Simulation summary

| crystal | case | method | remark | result |
|---|---|---|---|---|
| polar orthorhombic (Pca21) ZrO2 with Sr on 3.12% of the cation sites and compensating vacancies on 1.56% of the O sites | clamped to the polar phase's (111) plane at -3% biaxial strain, in its own lowest orientation, one quasi-random Zr31SrO63 cell | r²SCAN | not checked against measurements | relative energy (polar Pca2_1 film = 0) -0.4 meV per formula unit |
| the reaction cyclo[CH2CHCHCHCHCH]* → C6H6* + H* on Ru(10-15) | - | r2SCAN+rVV10//rev-vdW-DF2 | not checked against measurements | reaction energy relative to isolated adsorbed species, without coadsorbate interactions -0.59 eV |
| amorphous phase of In-Ga-Zn-O with 3:2:1 cation stoichiometry | random atom, defect-free | HSE06 ΔSCF on r2SCAN geometries | not checked against measurements; a learned potential made the glass | ΔBE(In 3d) relative to the In mean in the defect-free film (max of 4 sites) 0.30 eV; In 3d binding energy shift scatter (1σ, 4 sites) 0.19 eV; avg. ΔBE(O 1s) (16 sites, vs. mean O BE of the defect-free film) -0.23 eV; O 1s BE shift vs. the defect-free film's O mean (lowest of 16 sites) -0.80 eV; ΔBE(O 1s) relative to the O mean in the defect-free film (max of 16 sites) 0.23 eV; O 1s binding energy shift scatter (1σ, 16 sites) 0.34 eV |
| Si | Ta in an interstitial position, charge 0, spin 1/2, about C3v symmetry, nucleus: Si with 4 Si at 2.34 to 2.35 Å, 4.53 Å from the atom with the most spin, mean of 3 alike | HSE | sensitive to the k-mesh; the isotropic part lacks core polarization | isotropic hyperfine constant a(²⁹Si) -16.6 MHz; b(²⁹Si) (A∥ = a + 2b) -0.58 MHz |
| gas-phase dissociation MePO3H2 → CH3PO2OH + H | parent molecule: methylphosphonic acid | r2SCAN-D4//ωB97X-D3(BJ) | not checked against measurements | BDE at 0 K 4.42 eV |
| bare C54-TiSi2(001) slab | reaction aniline → C6H6N* + H* (by C-H scission), simulation cell cross-section 1.57 nm² | optB88-vdW//r2SCAN+rVV10 | r2SCAN+rVV10 missed its lab check on barriers; includes a rearrangement of the surface; the slab has a lower form | E_a from the adsorbed state 1.42 eV |
| Lu-doped monoclinic Hf0.5Zr0.5O2 (P21/c) with Lu on 6.25% of cation sites and charge-compensating vacancies on 1.56% of O sites | Hf15Zr15Lu2O63 SQS supercell, one configuration, matched to the polar phase's (111) plane at 0% biaxial strain, own lowest-energy orientation | GGA-PBEsol | not checked against measurements; the monoclinic phase is strongly distorted | ⟨ε^S⟩, static relative permittivity 25.6; clamped static ε_⊥, with the long axis at approx. 55° and the twofold axis at approx. 55° to the film normal and the normal within its acute angle 23.3; ε_∞ (mean) 5.05; lowest principal clamped static permittivity ε^S 17.3; middle principal static relative permittivity at fixed strain 24.4; maximum principal static dielectric constant, strain-clamped 35.1 |
| the aqueous cleavage of the Si-Si bond of SiH(SiH3)2-SiH3 (a cluster model of silicon) by HO2⁻ (keeping its O-O bond) | 3 further explicit waters, etchant at 1 mol/L, associative path | PBE0-D3(BJ)/SMD//B3LYP-D4 | this method missed its lab check | activation free energy at 25 °C (largest rise from the reactants or any earlier minimum) 83.2 kJ/mol; per-bond log10 TST rate (rate in s⁻¹) for 1 M etchant at T = 25 °C -1.8 |